First-principles data

With r²SCAN, we obtain for Sr6ON2F3 in C2/m a bulk modulus K of 57 GPa.

Calculations on orthorhombic Mg$_2$Pt$_3$Au$_3$ in Pmmm, no. 47 with r²SCAN yield a bulk modulus K of 166 GPa.